Simulation summary

MACE-MPA-0 (machine-learned potential) gives Ca5TeSe4 (Immm) a K_0 of 45 GPa.
GGA-PBEsol predicts that AlInAgZr (Pmmm) has a K_0 of 109 GPa.
GGA-PBEsol gives Hg5MgS4Te2 (P3m1) a K_0 of 51 GPa.
GGA-PBEsol predicts that Sr2AgAl (P4/mmm) has a K_0 of 33 GPa.
HSE predicts that RhRuZrMg (F-43m) has a K_0 of 166 GPa.
MACE-MPA-0 (machine-learned potential) predicts that ZnInV4C2 (P-6m2) has a K_0 of 172 GPa.
GGA-PBEsol predicts that InCo2Mn (Fm-3m) has a K_0 of 181 GPa.
SevenNet-l3i5 (machine-learned potential) gives Mo3NbCN3 (P3m1) a K_0 of 343 GPa.
SevenNet-0 (machine-learned potential) gives NbHfLuO6 (P-31c) a K_0 of 148 GPa.
GGA-PBEsol predicts that Sc2AsSe (Pmmn) has a K_0 of 90 GPa.
LDA predicts that AlGaBP3 (P3m1) has a K_0 of 105 GPa.
PET-OMAD-S+D3(BJ) (machine-learned potential) predicts that AlCuTe2 (Pm) (remark: doubtful) has a K_0 of 41 GPa.
SevenNet-l3i5 (machine-learned potential) gives GaCo2Mg3 (P4/mmm) a K_0 of 64 GPa.
GGA-PBEsol gives Ti6AuAs2 (P-62m) a K_0 of 148 GPa.
MACE-MPA-0 (machine-learned potential) gives AlIn3PSb3 (R3m) a K_0 of 46 GPa.
GGA-PBEsol gives InCaO2Br (C2/m) a K_0 of 60 GPa.
PET-OMAD-S (machine-learned potential) gives TiSi3C4 (Amm2) a K_0 of 194 GPa.
GGA-PBEsol gives Al3GaP3As (Pmm2) a K_0 of 82 GPa.
GGA-PBEsol gives AlInSe2 (Pnma) a K_0 of 20 GPa.
GGA-PBEsol predicts that Bi2BaLi4 (R-3m) has a K_0 of 28 GPa.
MACE-MPA-0 (machine-learned potential) gives NiIrMnV (Pmmm) a K_0 of 206 GPa.
GGA-PBEsol predicts that Cd3BeSe2Te2 (Cmm2) has a K_0 of 51 GPa.
MACE-MPA-0 (machine-learned potential) gives Cd3ScLuLa (I4/mmm) a K_0 of 55 GPa.
GGA-PBEsol predicts that Au3B2 (R-3c) has a K_0 of 178 GPa.
PET-OMAD-S (machine-learned potential) gives SnScSr (P4/nmm) a K_0 of 41 GPa.
PET-OMAD-S (machine-learned potential) gives CuIr2 (I4/mmm) a K_0 of 244 GPa.
PET-OMAD-S (machine-learned potential) predicts that SnCd2SiAs4 (I-4) has a K_0 of 58 GPa.
SOGGA gives RuPd2NiGe2 (P-4m2) a K_0 of 196 GPa.
GGA-PBEsol gives Cu3WTi4 (P4/mmm) a K_0 of 152 GPa.
PET-OMat-S (machine-learned potential) gives Y3As2 (R-3m) a K_0 of 54 GPa.
GFN1-xTB (tight binding) predicts that Al4In2P3As3 (P3m1) has a K_0 of 66 GPa.
HSE predicts that Zn2PdNi2Ca (P-3m1) has a K_0 of 79 GPa.